compound	symmetry	method	average volume per atom [Å3/atom]
monoclinic HfNb$_2$MoC$_4$	C2/m	LDA	10.8
Li2AgAuAs4	P1	PBEsol0	19.6